DFT results

r2SCAN+U run on La8CoMn7O24 [Pm-3m] finished: saturation magnetic polarisation Js = 0.69 T, Fermi-level spin polarization = 100 %
r2SCAN meta-GGA run on Sc3Ni8Ga [R3m] finished: ε2 at 0.5 eV excluding the intraband (Drude) term = 83, ε2 at 0.75 eV excluding the intraband (Drude) term = 45, ε2 at 1 eV excluding the intraband (Drude) term = 44, ε2 at 1.25 eV excluding the intraband (Drude) term = 44, ε2 at 1.5 eV excluding the intraband (Drude) term = 36, ε2 at 2 eV excluding the intraband (Drude) term = 19